{"compound": "CaPtMnSi2", "space_group": "I-4m2", "method": "r²SCAN", "remark": "without LO-TO splitting", "top zone-centre optical mode [cm^-1]": 375}
{"compound": "GaBiO4", "space_group": "Cmmm", "system": "[100]–[001] shear strain: +6.75%", "method": "PBEsol", "remark": "without LO-TO splitting", "top zone-centre optical mode [cm^-1]": 679}
{"compound": "NaRuF6", "space_group": "R-3", "system": "+0.5% (0001) biaxial strain", "method": "PET-OMat-S (machine-learned potential)", "remark": "doubtful: it relaxed to a cell whose proportions differ from the given one's by over 8%; without LO-TO splitting", "top zone-centre optical mode [cm^-1]": 633}
{"compound": "barium silicofluoride", "space_group": "R-3m", "method": "r²SCAN", "remark": "without LO-TO splitting", "top zone-centre optical mode [cm^-1]": 716}
{"compound": "InAl4P4Sb", "space_group": "R3m", "method": "GAM", "remark": "without LO-TO splitting", "top zone-centre optical mode [cm^-1]": 462}
{"compound": "ScRhIr2", "space_group": "P4/mmm", "method": "r²SCAN", "remark": "without LO-TO splitting", "top zone-centre optical mode [cm^-1]": 252}
{"compound": "MgPb3Sn2Se6", "space_group": "P3m1", "system": "[11-20]–[1-100] shear strain: +1.8%", "method": "PBEsol", "remark": "without LO-TO splitting", "top zone-centre optical mode [cm^-1]": 231}
{"compound": "Nb2MoCo", "space_group": "P4/mmm", "system": "uniaxial [001] strain of +3.6%, laterally clamped", "method": "r²SCAN", "remark": "without LO-TO splitting", "top zone-centre optical mode [cm^-1]": 234}
{"compound": "MgLuNS", "space_group": "P4/mmm", "system": "at the lattice parameters of MgScNS", "method": "PBEsol", "remark": "without LO-TO splitting", "top zone-centre optical mode [cm^-1]": 465}
{"compound": "dibarium diphosphate", "space_group": "C2/m", "method": "r2SCAN+D3(BJ)", "remark": "without LO-TO splitting", "top zone-centre optical mode [cm^-1]": 1097}
{"compound": "CuPtSn8", "space_group": "C222", "method": "HSE06", "remark": "without LO-TO splitting", "top zone-centre optical mode [cm^-1]": 156}
{"compound": "Sr2MgAg", "space_group": "R3m", "method": "PBEsol", "remark": "without LO-TO splitting", "top zone-centre optical mode [cm^-1]": 242}